First-principles data

When a (100) surface slab of Ca-Pd-Bi compound Ca2Pd2Bi (with a thickness of about 8 Å, orientation given in the ordered crystal's own axes) is calculated with DFT (PBEsol) (remark: doubtful), the density of states N(E) averaged over approximately E_F ± 0.2 eV is 0.386 states/eV per atom.
We ran r2SCAN meta-GGA on the Mg-Sn compound MgSn5 (P-62m, no. 189) and found that its calculated bandgap is 0.00 eV.
When B3AlNAsP2 (Pm, no. 6) is calculated with vdW-DF3-opt2 (remark: doubtful: it includes the strain energy of another functional's geometry), the B3AlNP3–B3AlNAs3 mixing energy (Amm2 endmembers as reference) is 23.85 meV atom⁻¹.
We ran PET-OMat-S (machine-learned potential) on the (101) surface plane of iron indium sulfide FeIn2S4 (I-42m, no. 121) (4.9 Å thick) and found that its specific surface energy is 0.28 J/m2.
When Hf6TiN7 (R-3m) is calculated with rev-vdW-DF2, the density of states N(E) averaged over approximately E_F ± 0.4 eV is 0.321 states/eV per atom.
We ran rVV10 on a neutral S self-interstitial (S(i)) in VSnS3Te (P3m1, no. 156) (24 atoms per supercell, pure elements as reference) and found that its E_form is 1.62 eV.
We ran DFT (PBEsol) on the (10-10) surface plane of scandium arsenide Sc2As (P-62m, no. 189) (6.3 Å thick) and found that its specific surface energy is 1.30 J/m2.
When substitutional As on the S site (AsS) in mercury thallium sulfide HgTl4S2 (P-1, no. 2) (1 of 10 replaced) is calculated with r2SCAN meta-GGA (remark: doubtful: the result may have an error that comes from the set-up or the analysis), the average distance from the dopant site to its 6 nearest neighbors is 3.012 Å.
When substitutional Mn on the Co site (MnCo) (next to 4 Co and 4 Ir) in Ir-Co-Ga compound IrCo2Ga (F-43m, no. 216) (25% Mn doping) is calculated with HSE06 hybrid DFT, the density of states N(E) averaged over approximately E_F ± 0.4 eV is 0.271 states/eV per atom, the spin polarisation in the vicinity of the Fermi level is -11.62 %, the net spin magnetisation per cell is 8.874 μ_B and the max. atomic spin moment m_s is 3.781 μ_B.
When the Ag-Cu compound Ag7Cu2 (P-1, no. 2) is calculated with DFT-LDA, the density of states N(E) averaged over approximately E_F ± 0.2 eV is 0.252 states/eV per atom.
Measurements on AlAs (F-43m) find a band gap of 2.15 eV (300 K). When WZ AlAs is calculated with HISS, the calculated bandgap is 2.70 eV.
We ran DFT (PBEsol) on a neutral I antisite on the vanadium site (I(V)) in a sheet of magnesium vanadium iodide MgVI4 (36 atoms per supercell, pure elements as reference) and found that its E_form is 2.31 eV.
When the (10-10) surface plane of indium bismuth oxide InBiO2 (P63/mmc, no. 194) (11.6 Å thick) is calculated with DFT (PBEsol) (remark: doubtful), the specific surface energy is 0.65 J/m2.
When the (110) surface plane of V-Mn-Co compound V3Mn2Co (P4/mmm, no. 123) (8.1 Å thick) is calculated with GAM (remark: doubtful), the work function φ is 4.40 eV.
When the (100) surface plane of lanthanum ruthenium germanide LaRu2Ge2 (I4/mmm, no. 139) (6.4 Å thick) is calculated with DFT-LDA, the work function φ is 4.33 eV.
When a (001) surface slab of nickel bismuth telluride Ni3Bi2Te2 (approximately 12 Å thick, indexed in the ordered unit cell, with Sb on the outermost Bi sites) is calculated with DFT (PBEsol), the average nearest-neighbor distance ⟨d_NN⟩ is 2.551 Å, the height difference Δz between the highest and lowest atoms is 8.842 Å and the minimum distance d_min from a substitution site to any atom in the rest of the slab is 2.617 Å.